First-principles data

With DFT-r2SCAN, we obtain for lanthanum-site ruthenium in hexagonal lanthanum sesquioxide (remark: this charge state isn't settled) a Bader charge of the Ru atom (defect charge +5) of 2.21 e.
Calculations on the ruthenium interstitial in cubic scandium sesquioxide with DFT-r2SCAN yield a Bader charge of the Ru atom (defect charge +3) of 1.33 e, a Bader charge of the Ru atom (defect charge +2) of 0.96 e, a Bader charge of the Ru atom (defect charge +1) of 0.60 e and a Bader charge of the Ru atom (defect charge 0) of 0.23 e.